Calculated properties

| Crystal | Symmetry | Case | Theory | Remark | Result |
|---|---|---|---|---|---|
| FeNi4 | Immm, No. 71 | biaxially strained by +1.5% in the (100) plane | AM05 | - | electronic density of states near the Fermi level (within about 0.2 eV) 1.243 states/eV per atom; spin polarization near the Fermi level -73.34 %; maximum spin magnetic moment on a single atom 2.711 μB |
| MnFe2Si | Fm-3m, No. 225 | [110]–[001] shear strain: +2.4% | DFT-HSE06 | doubtful: the cells may be in different spin or electronic states, so their differences needn't come from the stated change | electronic density of states near the Fermi level (within about 0.2 eV) 0.371 states/eV per atom; spin polarization near the Fermi level -30.79 %; maximum spin magnetic moment on a single atom 3.730 μB; E(ε) − E(0) -80.02 meV atom⁻¹; τ_shear -5.233 GPa |
| ZrPtSe3Te | P3m1, No. 156 | - | DFT (LDA) | - | electronic density of states near the Fermi level (within about 0.2 eV) 0.237 states/eV per atom |
| SnSeTe | P-3m1 | - | v2-sregTM | - | electronic density of states near the Fermi level (within about 0.2 eV) 0.563 states/eV per atom |
| Na2CdSbH | P4/mmm, No. 123 | - | DFT-PBEsol | - | electronic density of states near the Fermi level (within about 0.2 eV) 0.169 states/eV per atom |
| A15 V3Sb | Pm-3n, No. 223 | - | LDA (VWN) | - | electronic density of states near the Fermi level (within about 0.2 eV) 0.698 states/eV per atom |
| YAu5 | P6/mmm | on the lattice of YZn5 | TM | - | electronic density of states near the Fermi level (within about 0.2 eV) 0.583 states/eV per atom |
| CaGa4 | I4/mmm, No. 139 | - | vdW-DF | - | electronic density of states near the Fermi level (within about 0.2 eV) 0.227 states/eV per atom |
| Zr2NiGe | P21/m, No. 11 | - | DFT-r2SCAN | - | electronic density of states near the Fermi level (within about 0.2 eV) 0.832 states/eV per atom |
| Nb2W5 | R-3m, No. 166 | biaxially strained by +1% in the (0001) plane | r2SCAN+SOC | - | electronic density of states near the Fermi level (within about 0.2 eV) 0.369 states/eV per atom; E(ε) − E(0) 4.361 meV atom⁻¹; average in-plane stress (tensile positive) 4.282 GPa |
| ScHf3Ti2 | P-62m, No. 189 | - | MS2 | - | electronic density of states near the Fermi level (within about 0.2 eV) 0.785 states/eV per atom |
| CoPdB2 | Amm2, No. 38 | - | PBEsol+SOC | - | electronic density of states near the Fermi level (within about 0.2 eV) 0.520 states/eV per atom |
| SrCuZn2Sn | Imm2, No. 44 | in the SrAuZn2Sn lattice | DFT-PBEsol | - | electronic density of states near the Fermi level (within about 0.2 eV) 0.480 states/eV per atom; intraband plasma frequency ω_p (isotropic average) 5.569 eV; orientation-averaged ρλ product 12.32 10⁻¹⁶ Ω m² |
| CaPdPtGa2 | I-4m2 | on the lattice of CaPdCuGa2 | DFT (LDA) | doubtful: it relaxed to a cell whose proportions differ from the given one's by over 8% | electronic density of states near the Fermi level (within about 0.2 eV) 0.447 states/eV per atom |
| eta-AuSn4 | Ccce, No. 68 | uniaxial strain ∥ [001]: +1.6% | HSE12s | - | electronic density of states near the Fermi level (within about 0.2 eV) 0.401 states/eV per atom; E(ε) − E(0) 1.234 meV atom⁻¹; uniaxial stress (tension positive) 1.059 GPa |
| SrPt3In2 | P6/mmm, No. 191 | in the SrPt3Al2 lattice | DFT (LDA) | doubtful | electronic density of states near the Fermi level (within about 0.2 eV) 0.283 states/eV per atom |